Calculated properties

GaAs (110) [F-43m] on a MgTe$_{2}$ (110) [Pa-3] substrate by r²SCAN+rVV10 with HSE06 band edges -> valence band step from MgTe$_{2}$ to GaAs 0.742 eV, conduction band step from MgTe$_{2}$ to GaAs 0.305 eV
ZnSe (110) [F-43m] on a ZrGeTe$_{4}$ (010) [Cmc2$_{1}$] substrate by r²SCAN+rVV10 with HSE06 band edges -> valence band step from ZrGeTe$_{4}$ to ZnSe -0.863 eV, conduction band step from ZrGeTe$_{4}$ to ZnSe 0.840 eV